DFT-r2SCAN predicts that VRe5B3 [No. 5] (non-spin-polarized) has an E_f of -0.36 eV/atom.

r2SCAN+U predicts that Rb3V5O14 [No. 157] has an E_f of -2.41 eV/atom.

r2SCAN+rVV10 predicts that Rb2CrCl4 [No. 136] has an E_f of -1.91 eV/atom.

DFT-HSE06 gives La2AuO2F3 [No. 12] an E_f of -3.27 eV/atom.

DFT-r2SCAN predicts that LaInGaH [No. 156] has an E_f of -0.59 eV/atom.

r2SCAN+U gives Mn2ScOsO6 [R3] an E_f of -2.25 eV/atom.

r2SCAN+rVV10 gives CsTl4F5 [No. 2] an E_f of -2.07 eV/atom.

DFT-r2SCAN gives ordered Na0.2Li0.8F [No. 12] an E_f of -3.09 eV/atom.

HSEsol gives ordered Cs0.5Na0.5GaTe2 [No. 97] an E_f of -0.72 eV/atom.

DFT-r2SCAN gives CsMnBi [No. 129] an E_f of -0.39 eV/atom.

DFT-r2SCAN predicts that Li2MgGeS4 [No. 31] has an E_f of -1.20 eV/atom.

r2SCAN+U gives LiMgNiTeO6 [No. 1] an E_f of -1.76 eV/atom.

DFT-PBE gives VCl3 [No. 70] an E_f of -1.29 eV/atom. Experiment gives VCl3 (R-3) a formation enthalpy of -573 kJ/mol, or -1.48 eV/atom (298 K).

DFT-PBE predicts that Ce2Mn2Cu9Zn6 [No. 166] has an E_f of -0.12 eV/atom.

DFT-PBE gives Ba3SiO5 [No. 140] an E_f of -2.88 eV/atom.

DFT-r2SCAN gives ZnMnTaVO6 [No. 146] an E_f of -2.44 eV/atom.

DFT-HSE06 gives BaS2O7 [No. 2] an E_f of -1.88 eV/atom.

r2SCAN+rVV10 gives cubic Cs2TiI6 an E_f of -1.33 eV/atom.

r2SCAN+rVV10 gives Rb2VRh3As4 [No. 67] an E_f of -0.65 eV/atom.

DFT-r2SCAN predicts that CsCdPO4 [No. 147] has an E_f of -2.18 eV/atom.

DFT-r2SCAN predicts that CuTeCl6 [No. 5] has an E_f of -0.70 eV/atom.

DFT-PBEsol predicts that Zr5BeSn3 [P63/mcm] has an E_f of -0.62 eV/atom.

DFT-r2SCAN predicts that Ni4GaAs [No. 31] has an E_f of -0.26 eV/atom.

DFT-r2SCAN gives OsAsTe [P21/c] (no spin) an E_f of -0.13 eV/atom.